amorphous In-Ga-Zn-O (In:Ga:Zn = 1:1:2), Zn atom (bonded to 4 O; 3.90 Å from the defect) at an O vacancy holding two H (charge +2; as one H on metal and a hydroxyl; the missing O was bonded to 1 In, 1 Ga and 2 Zn; nearest metals In at 2.0 Å, Zn at 2.2 Å, Zn at 2.4 Å, Ga at 2.6 Å and Zn at 3.5 Å); DFT (r2SCAN) (remark: such values missed their lab check; a learned potential made the glass; includes a lasting rearrangement of the glass); ⁶⁷Zn quadrupole coupling C_Q (eQV_zz/h): 11.1 MHz; η_Q: 0.88
C at the symmetric Σ11 (113)[11̄0] tilt GB in face-centered cubic Ir, interstitial, 1.17 solute atoms/nm²; r2SCAN + Landauer transport (remark: this method missed its lab check on pure metals' clean boundaries; may not be converged); impurity-induced excess boundary resistance (resistance × area): 0.021 fΩ m²; area-specific resistance: 0.307 fΩ m²; R̄: 38.5 %; Landauer–Büttiker conductance per unit area: 1.253 ×10¹⁵ S/m²
amorphous Ga-Zn oxide (Ga:Zn = 1:5), O atom (bonded to 1 Ga and 3 Zn; 3.52 Å from the defect) at interstitial H (charge +1; as a hydroxyl; nearest metals Zn at 2.6 Å, Zn at 2.7 Å, Zn at 2.8 Å, Zn at 3.0 Å and Zn at 3.0 Å); HSE06 on r2SCAN geometries (remark: such values missed their lab check; a learned potential made the glass; includes a lasting rearrangement of the glass); C_Q (e²qQ/h) of ¹⁷O: 2.08 MHz
amorphous In-Ga-Zn-O (In:Ga:Zn = 1:3:2), Zn atom (bonded to 5 O; 2.85 Å from the defect) at interstitial H (charge -1; as H on metal; nearest metals Zn at 1.8 Å, In at 1.8 Å, Ga at 2.6 Å, Zn at 2.9 Å and Zn at 3.0 Å); DFT (r2SCAN) (remark: such values missed their lab check; a learned potential made the glass; usually not the lowest form at this charge); ⁶⁷Zn quadrupole coupling C_Q (eQV_zz/h): -20.5 MHz; η_Q: 0.26
Si(111) bearing one H per top Si atom, following adsorption of 3.5 HCl per nm², removal of one surface atom as SiCl4(g), 1.15 nm² surface cell; rev-vdW-DF2//r2SCAN+rVV10 (remark: not checked against measurements; a rebuilt layer, which a real surface needn't reach; an upper bound); energy of removal at the most favourable site found, using surface ligands where any are needed: 2.79 eV
neutral H atom interacting with a neutral Kr atom in vacuum, lowest state found, referenced to the free atoms; scalar-relativistic r2SCAN (remark: not checked against measurements); energy relative to the separated atoms at R = 2 Å: 0.375 eV; energy relative to the separated atoms at R = 2.2 Å: 0.187 eV; energy relative to the separated atoms at R = 2.4 Å: 0.088 eV; energy relative to the separated atoms at R = 2.6 Å: 0.036 eV
amorphous InGaZnO4 (cooled at 3 K/ps), O atom (bonded to 3 In and 1 Ga; 3.84 Å from the defect) at an O vacancy (charge 0; the missing O was bonded to 3 In; nearest metals In at 1.7 Å, In at 2.1 Å, In at 2.4 Å, Ga at 2.9 Å and Ga at 3.5 Å); HSE06 on r2SCAN geometries (remark: such values missed their lab check; a learned potential made the glass); C_Q (e²qQ/h) of ¹⁷O: 1.77 MHz
Al(Me-amd)I adsorbed on Al/Ir-terminated IrAl(110), Me-amd: N,N'-dimethylacetamidinate; rev-vdW-DF2 (remark: some starts fell apart, so it may be short-lived); q_ads (Bader): 0.83 e; adsorption-induced work function shift Δφ for a surface area of 1.02 nm² per adsorbate: -1.51 eV; ω_max of the adsorbate (harmonic): 3053 cm-1